DFT results

Ta7Rh6 [No. 166] by PET-MAD-S 1.6 (machine-learned potential) (remark: without LO-TO splitting) -> highest zone-center phonon 330 cm⁻¹
TiCo2P2 [No. 164] by PET-OMat-S (machine-learned potential) (remark: without LO-TO splitting) -> highest zone-center phonon 414 cm⁻¹
La3PSe2 [Immm] by PET-OMat-S (machine-learned potential) (remark: without LO-TO splitting) -> highest zone-center phonon 252 cm⁻¹
Au5Al [P-62m] by MACE-MPA-0 (machine-learned potential) (remark: without LO-TO splitting) -> highest zone-center phonon 176 cm⁻¹
Cu6Zn5Al [No. 65] by DFT (PBEsol) (remark: without LO-TO splitting) -> highest zone-center phonon 294 cm⁻¹
WRuNi2 [No. 119] by PET-OMat-S (machine-learned potential) (remark: without LO-TO splitting) -> highest zone-center phonon 236 cm⁻¹
Ti2PS2 [R-3m] by rVV10 (remark: without LO-TO splitting) -> highest zone-center phonon 393 cm⁻¹
Nb5Mo4Al [No. 123] by PET-OMat-S (machine-learned potential) (remark: without LO-TO splitting) -> highest zone-center phonon 298 cm⁻¹